[rev-vdW-DF2 on r²SCAN+rVV10 geometries] Li/GaSe monolayer with one upper-face Se monovacancy (one Li atom, no substrate) (remark: not checked against measurements): E_a for penetration of the sheet from above, from the landing site = 0.93 eV, out-of-plane diffusion barrier across the sheet from the bottom side, from the landing site = 1.09 eV
[transition-state theory on ωB97M-V//r²SCAN+rVV10] amorphous HfO2 with 6.7 OH per nm², reaction O-H* + HfI4 → O-HfI3* + HI at a full inhibitor layer of aniline (bound by aniline + OH* → C6H6N* + H2O; 4.2 per nm²), 1.19 nm² cell, gas at 10 Pa (remark: not checked against measurements; a higher saddle may lie on the way; one patch of a glass that a learned potential made; other bonds change too; with estimated vibrations): log10 of the net rate per site in s⁻¹ at 150 °C, ignoring competing reactions = -20.7, log10 of the net rate per site in s⁻¹ at 250 °C, ignoring competing reactions = -17.1, log10 of the net rate per site in s⁻¹ at 350 °C, ignoring competing reactions = -14.7
[r²SCAN+rVV10] otherwise clean Si(001)-2×1, with its top two layers of Ge, reaction H* + H* → H2(g) (recombinative desorption) at the two atoms of one dimer (Ge-H and Ge-H), in-plane supercell area 2.36 nm² (remark: this method missed its lab check on barriers; a higher saddle may lie on the way; other bonds change too; the surface rearranged as it relaxed): energy barrier = 1.99 eV, energy barrier of the reverse surface reaction, from adsorbed products = 0.86 eV
[DFT (r2SCAN)] amorphous In-Ga-Zn oxide (In:Ga:Zn = 1:2:1), O atom (neighbours Ga at 1.87 Å (which has 5 O), Zn at 1.97 Å (3 O), Zn at 2.04 Å (4 O), In at 2.40 Å (6 O); 2.4 Å from the defect) at an O vacancy (charge 0; the missing O was bonded to 1 Ga and 3 Zn; nearest metals Zn at 1.5 Å, Zn at 1.6 Å, Zn at 1.6 Å, Ga at 2.7 Å and In at 3.5 Å) (remark: not checked against measurements; a learned potential made the glass; with the core hole its sign may differ): initial-state O 1s core-level binding energy shift relative to the O average in the defect-free film = -0.37 eV, ΔE_B(O 1s, initial state) with respect to the same site in the defect-free cell = 0.50 eV
[LC-ωPBE-D3(BJ)/SMD//B3LYP-D4 with no outer waters and a literature proton hydration energy] aqueous half-reaction [Ru(C2H7NO)(H2O)4]³⁺ + e⁻ ⇌ [Ru(C2H7NO)(H2O)4]²⁺, ligand, in any protonation state: ethanolamine (remark: the same calculation in ωB97M-V/SMD missed its lab check; the method's mean absolute error on like measurements is 0.44 V): standard redox potential (vs. SHE) = 0.61 V
[LC-ωPBE-D3(BJ)/SMD//B3LYP-D4] oxidation of the germanium model compound GeH(OH)2–GeH3 at its Ge–Ge bond by the HO2⁻ anion in water, 1 M etchant, +3 explicit H2O, multi-step oxidation (remark: this method missed its lab check; the change with temperature is unreliable; ωB97M-V's barriers for Ge and SiGe are far above those from measured etch rates): base-10 logarithm of the per-bond Eyring rate in s⁻¹ at 80 °C and an etchant concentration of 1 mol L⁻¹ = -5.3
[DFT (r2SCAN)] an O vacancy near the interface of amorphous Al2O3 on amorphous InGaZn4O7, 4.1 Å into the amorphous Al2O3 from interface 1, at a site bonded to 3 Al, Fermi level at the VBM of amorphous InGaZn4O7, against O2 molecules (remark: one site in one model; not converged with the cell's size; not checked against measurements): formation energy, charge state 0 = 6.00 eV
[CCSD(T)//ωB97X-D3(BJ)] unimolecular decomposition of SiHFClBr(g) to SiHFCl(g) and Br(g) (remark: not checked against measurements): bond cleavage energy at 0 K = 4.10 eV
[r²SCAN+rVV10] Cr(acac)3 on the hydroxylated α-Al2O3(0001) surface with 15.3 bridging OH per square nanometre, molecular adsorption, coverage 0.73 nm⁻²: total Bader charge summed over the adsorbate atoms, net of nuclear charge = 0.01 e, vacuum level shift upon adsorption = -0.45 eV, unsigned net spin moment of the adsorbate by Hirshfeld population analysis = 3.01 μ_B
[r²SCAN-D4//PBE0-D3(BJ)] the gas-phase reaction Rh(C5Me5)(chd) + NH3 → Rh(NH2)(chd) + C5Me5H, chd: 1,3-cyclohexadiene (remark: not checked against measurements): ΔH(298 K) of reaction = 195.4 kJ/mol
[rev-vdW-DF2//r²SCAN+rVV10] hydroxylated α-cristobalite SiO2(101) (4.9 OH/nm², single silanols), etch step (*O)2SnF2 + HF(g) + H2O(g) → (*O)SnF3···*OH + H2O(g) (HF adding across the Sn-O back bond, with H2O as the proton's relay; once the site has reacted with 1 HF; Sn in place of the reacting Si atom; the site also has a dative bond to *OH), A_cell = 1.63 nm² (remark: r2SCAN+rVV10 missed its lab check on barriers; a barrierless path may exist; a higher saddle may lie on the way; the product is barely a minimum; the saddle covers only a later part of the step; the saddle covers only part of the step): backward activation energy E_a,b (adsorbed products as reference) = 0.01 eV
[binary-encounter-Bethe (BEB) theory on Hartree-Fock orbitals with an ωB97M-V threshold] gaseous ReO3H, name: hydridotrioxorhenium (remark: not checked against measurements; Hartree-Fock's electronic state may differ from DFT's): electron-impact total ionization cross section (TICS) at 15 eV = 0.198 Å², electron-impact total ionization cross section (TICS) at 20 eV = 1.43 Å², electron-impact total ionization cross section (TICS) at 30 eV = 3.96 Å², electron-impact total ionization cross section (TICS) at 50 eV = 6.43 Å², electron-impact total ionization cross section (TICS) at 70 eV = 7.32 Å², electron-impact total ionization cross section (TICS) at 100 eV = 7.63 Å²
[DFT (r2SCAN)] amorphous In-Zn-O with In:Zn = 2:1, O atom (bonded to 4 In; 2.70 Å from the defect) at interstitial H (charge -1; as H on metal; nearest metals In at 1.8 Å, In at 1.9 Å, Zn at 2.9 Å, In at 3.0 Å and Zn at 3.4 Å) (remark: such values missed their lab check; a learned potential made the glass; usually not the lowest form at this charge): ¹⁷O C_Q = 0.38 MHz, asymmetry η_Q of the quadrupole coupling tensor = 0.78
[ωB97X-D3(BJ)] gaseous SnCl2(OH), name: dichloro(hydroxo)tin: smallest tin–chlorine internuclear separation (central atom to ligand) = 2.315 angstrom, largest Sn–Cl separation between centre and ligand = 2.330 angstrom, R_Sn–O = 1.957 angstrom, θ(Cl–Sn–Cl) = 109 deg, smallest Cl–Sn–O bond angle = 105 deg, ∠(Cl–Sn–O)_max = 106 deg
[rev-vdW-DF2] SiF3I adsorbed on Si-terminated MnP-type RhSi(011) (axes b < a < c) (remark: this method missed its lab check): adsorption energy (negative values indicate binding) = -0.45 eV, formation energy relative to HF(g), SiH4(g), HI(g) and H2(g) = -4.88 eV
[BEEF-vdW on rescaled rev-vdW-DF2 geometries] Ru(10-10) slab with a single Si-for-Ru substitution at 3.0 Å depth (remark: the same calculation in rev-vdW-DF2 missed its lab check on pure metals): substitutional formation energy E_form (Si supplied by solid silicon, Ru removed to solid ruthenium) = -0.30 eV, segregation energy ΔE_seg referenced to a like site 4.6 Å beneath the surface (negative values favour this site) = 0.08 eV
[PBEsol on rescaled r²SCAN geometries] Mo (space group Im-3m), suspended (110)-oriented film, 0.67 nm in thickness,, 3 monolayers (remark: not checked against measurements): energy per atom relative to the bulk crystal at 0 K = 0.929 eV/atom, excess energy normalized by the nominal surface area at 0 K = 3.23 J/m^2
[transition-state theory with Eckart tunneling on r²SCAN-D4//ωB97X-D3(BJ)] gas-phase abstraction Ru(cymene)(chd) + H → Ru(cyclo[C(C(CH3)2)CHCHC(CH3)CHCH])(chd) + H2, chd: 1,3-cyclohexadiene, cymene: p-cymene (remark: not checked against measurements): log10 of the bimolecular rate constant in cm³/(molecule·s) at 100 °C (high-pressure limit) = -9.5, log10 of the bimolecular rate constant in cm³/(molecule·s) at 200 °C (high-pressure limit) = -9.7, log10 of the bimolecular rate constant in cm³/(molecule·s) at 300 °C (high-pressure limit) = -9.8, log10 of the bimolecular rate constant in cm³/(molecule·s) at 400 °C (high-pressure limit) = -9.8
[DD-PBE0 on r²SCAN geometries] added Ag atom in a-Na2Si2O5, charge -1, Fermi level at the gap centre, ⟨lowest-energy site⟩ averaged over the simulation cells (remark: not checked against measurements; a learned potential made the glass): solution energy relative to an isolated Ag atom = 2.29 eV
[r²SCAN+rVV10//rev-vdW-DF2] CH3C(N)NC* → CH3CN* + CN* on Al/Co-terminated CoAl(110) (remark: the same calculation in rev-vdW-DF2 missed its lab check; the energy of spin polarization is rev-vdW-DF2's; the program warned about an electronic state; the slab's lower magnetic state isn't used): activation energy from the adsorbed reactant = 0.77 eV
[RPBE//rev-vdW-DF2] CH2C adsorbed on Al-terminated γ-TiAl(110) (remark: the same calculation in rev-vdW-DF2 missed its lab check): formation energy ΔE_f with respect to gaseous CH4 and H2 = 2.71 eV
[r²SCAN+rVV10] polar orthorhombic (Pca21) ZrO2 with Y on 9.38% of the cation sites and V on 9.38% of the cation sites, stress-free, one quasi-random Zr26Y3V3O64 cell, single domain, axis 1 the long one and 3 along the polarization as counted from fluorite (remark: not checked against measurements; the polar phase is strongly distorted; uncertain, as one strain is very soft; functionals disagree widely): piezoelectric charge coefficient (d33) = -59.7 pm/V
[PBE0-D3(BJ)//ωB97X-D3(BJ)] abstraction reaction MoOCl4 + H → MoOCl3 + HCl in the gas phase (remark: the same calculation in ωB97M-V missed its lab check on activation energies): Δ‡H at 298 K (doublet PES, referenced to separated reactants) = -8.0 kJ/mol
[DFT (r2SCAN)] one excess H2O in molecular or dissociated (2 OH) form in a-InGaZnO (In/Ga/Zn = 3/2/1), Fermi level at the conduction band minimum, against water vapour (remark: a learned potential made the glass; not checked against measurements, and a related check on crystals missed; without dispersion): standard deviation over sites beside voids of the formation energy (charge 0, as two hydroxyls) = 0.39 eV, standard deviation over sites beside voids of the formation energy (charge 0, as a whole molecule) = 0.21 eV
[HSE06 on r²SCAN geometries] In-Ga-Zn oxide (amorphous, 1:3:2 metal atomic ratio), O atom (bonded to 2 Ga and 1 Zn; 2.97 Å from the defect) at interstitial H (charge -1; as H on metal; nearest metals Zn at 1.7 Å, Zn at 2.1 Å, Ga at 2.5 Å, In at 3.2 Å and Zn at 3.4 Å) (remark: such values missed their lab check; a learned potential made the glass; usually not the lowest form at this charge): ¹⁷O C_Q = 4.58 MHz
[PBE0-D4//rev-vdW-DF2] the sublimation 1/2 Ga2(NHtBu)2H4(s) → GaC4H12N(g), molecular crystal, space group Pccn, 4 formula units per primitive cell (remark: the same calculation in rev-vdW-DF2 missed its lab check on differences between like compounds): vibrationless sublimation energy Δ_subE at 0 K = 150.1 kJ/mol, sublimation enthalpy at 298 K, estimated as the static lattice energy magnitude minus 2RT = 145.2 kJ/mol
[PBE0-D3(BJ)/SMD//B3LYP-D4] Si–O bond scission in aqueous Si(OSiH3)3-OSiH3, a molecular model of SiO2, by H2O with the aid of H3PO4, with 3 extra water molecules treated explicitly, 1 mol L⁻¹ etchant, direct pathway involving no adduct (remark: this method missed its lab check; the change with temperature is unreliable): base-10 logarithm of the per-bond Eyring rate in s⁻¹ at 80 °C and an etchant concentration of 1 mol L⁻¹ = -2.5, base-10 logarithm of the per-bond Eyring rate in s⁻¹ at 160 °C and an etchant concentration of 1 mol L⁻¹ = -1.9
[RPBE ΔSCF on r²SCAN+rVV10 geometries] NiAl(110) (clean surface), surface Al atom (bonded to 6 Ni and 4 Al, and to S of the adsorbate; level with the adsorbate-free surface's top heavy atom; one of 2 alike) beside reacted COS (split into CO (on Ni) and S (on Al and Ni)), 1.08 nm⁻² coverage (remark: its lab check passed, but had no case like this; its calibration, in a metal, may not carry over; other products may be lower): Fermi-referenced Al 2p3/2 XPS binding energy calibrated to a single measured peak = 72.82 eV
[hybrid DFT (HSE06)] wurtzite AlN, antisite N on the Al sublattice (N_Al), charge -2, spin 1, about Cs symmetry, nucleus: N with 3 Al at 1.79 to 1.80 Å, 2.76 Å from the atom with the most spin, mean of 2 alike: principal component of A(¹⁴N) with the smallest absolute value = 4.44 MHz, ¹⁴N HFC principal value A_ii (second largest in magnitude) = 4.47 MHz, largest-magnitude principal component of the nitrogen-14 hyperfine interaction = 8.90 MHz, core-polarization contribution to the ¹⁴N isotropic hyperfine coupling constant = -1.26 MHz
[transition-state theory on rev-vdW-DF2//r²SCAN+rVV10] Si(100)-(2×1) with two H per dimer, one on each dimer atom, reaction AcOH → OAc* + H* (by O-H scission, opening one of the surface's Si-Si bonds; AcOH = acetic acid), 1.18 nm² slab cell, gas phase at 10 Pa (remark: this method missed its lab check on sticking probabilities; with estimated vibrations): log10 of the net rate per site in s⁻¹ at 150 °C, ignoring competing reactions = -13.4, log10 of the net rate per site in s⁻¹ at 250 °C, ignoring competing reactions = -10.8, log10 of the net rate per site in s⁻¹ at 350 °C, ignoring competing reactions = -9.0, log10 of the net rate per site in s⁻¹ at 450 °C, ignoring competing reactions = -8.3
[DFT (r2SCAN)] amorphous InGaZnO4 (cooled at 270 K/ps), O atom (bonded to 2 In and 1 Ga; 3.90 Å from the defect) at interstitial H (charge -1; as a hydroxyl; nearest metals Zn at 2.2 Å, Zn at 2.3 Å, In at 2.5 Å, In at 2.6 Å and In at 2.7 Å) (remark: not checked against measurements; a learned potential made the glass; metals trap two of the electrons, and in HSE06 such forms are almost never as stable as charge +1; includes a lasting rearrangement of the glass; without the cell's charged background, about 0.2 eV higher per unit of positive charge; with the core hole its sign may differ): initial-state O 1s core-level binding energy shift relative to the O average in the defect-free film = 0.07 eV, ΔE_B(O 1s, initial state) with respect to the same site in the defect-free cell = -0.38 eV
[DD-RSH-CAM] monoclinic ZrO2 (space group P21/c), W on Zr's site: emission FWHM at 300 K for hole capture in charge state +1 = 0.69 eV